Simulation summary

| compound | symmetry | case | functional | remark | axial hyperfine parameter b of ⁹¹Zr (defined by A∥ = a + 2b) [MHz] |
|---|---|---|---|---|---|
| monoclinic ZrO2 | P21/c | vacancy of O, charge +1, spin 1/2, on the O site with 3 Zr at a mean 2.09 Å, about C1 symmetry, nucleus: Zr with 6 O at 2.04 to 2.26 Å, with the most spin | HSE06 | hardly checked against measurements for such a metal; the orbital term is left out, and may be large; the isotropic part lacks core polarization | -13.3 |